{"compound": "amorphous HfO2 with 6.7 F atoms/nm²", "system": "surface Hf atom (bonded to 4 O and 2 F, and to Cl of the adsorbate; 3.3 Å below the adsorbate-free surface's top heavy atom) beside reacted SiCl4 (split into Cl3Si (on O) and Cl (on Hf)), coverage 0.84 × 10¹⁴ cm⁻²", "method": "r2SCAN+rVV10", "remark": "one small patch, and a learned potential made the glass; the surface is metastable, as it has a lower form; other products may be lower", "Hf-O bond length (min) [Å]": 2.01, "maximum Hf–O bond length [Å]": 2.22, "Hf-F bond length (min) [Å]": 2.09, "maximum Hf–F bond length [Å]": 2.13, "interatomic distance of the Hf-Cl bond (substrate to adsorbate) [Å]": 2.65}